Simulation summary

PBE0-D3(BJ)//ωB97X-D3(BJ) predicts that the silylation channel of the gas-phase MoCl5 + Si2H6 reaction leading to Mo(SiH3)Cl4 + SiH3Cl (remark: not checked against measurements) has an enthalpy change from reactants to products at 298 K of -50.2 kJ mol⁻¹.

detailed balance with unit sticking on r2SCAN+rVV10//rev-vdW-DF2 gives Hf(CH3)2Cp2 adsorbed on Hf/N-terminated HfN(100) (remark: the same calculation in rev-vdW-DF2 missed its lab check on binding energies; the program warned about an electronic state) a base-10 logarithm of the desorption rate constant in s⁻¹ at 200 °C of 3.9, a base-10 logarithm of the desorption rate constant in s⁻¹ at 300 °C of 6.2 and a base-10 logarithm of the desorption rate constant in s⁻¹ at 400 °C of 7.8.

r2SCAN-D4//ωB97X-D3(BJ) predicts that the gas-phase ion-pair formation e⁻ + Ti(SiMe3)Cl3 → Ti(SiMe3)Cl2⁺ (rearranged) + Cl⁻ + e⁻ (remark: not checked against measurements; a ground state's spin is unsure) has a thermodynamic energy threshold E_thr at 0 K of 7.97 eV.

HSE06 gives Ge_{N} in AlN (spin state with total moment 1 μB for defect charge 0 and 0 μB for defect charge -1) (remark: such values missed their lab check) an emission bandwidth at 0 K for electron capture by a center of charge 0 of 0.49 eV and an emission linewidth at 0 K for hole capture by the -1 charge state of 0.48 eV.

PBEsol gives wurtzite GaN with Sc on 25% of the cation sites ((0001) film at -3% biaxial strain, one quasi-random Ga36Sc12N48 cell) (remark: not checked against measurements) a longitudinal sound velocity v33^D of 7.71 km/s.

HSE06 ΔSCF predicts that a Si atom (bonded to 1 H at 1.52 Å and 4 N at 1.80 to 1.92 Å; bonded to the added H; 1.5 Å into the amorphous Si3N4 from the interface) at interstitial H (charge -1; 1.1 Å into the amorphous Si3N4 from the interface) in a stack of Si3N4 on Si(001) (remark: atoms' shifts narrowly missed their lab check; one small model of the interface; the frozen core made Si's shifts 12% too large in test molecules; includes this model's interface dipole) has a ΔEB(Si 2p) referenced to the mean EB inside the Si without the defect of 1.25 eV.

r2SCAN+rVV10 gives CHF3 adsorbed on a free monolayer of MoS2 (coverage 0.72 per nm², intact) (remark: not checked against measurements) an Ead (negative values indicate attraction to the surface) of -0.19 eV.

LDA gives tetragonal-phase ZrO2 with space group P42/nmc (in-plane lattice fixed to the polar phase's (001) plane at +1% biaxial strain, most stable orientation of this phase) (remark: not checked against measurements) a smallest of the three pseudocubic lattice parameters of 5.001 Å, a length of the middle pseudocubic axis of 5.066 Å and a length of the longest pseudocubic cell edge of 5.266 Å.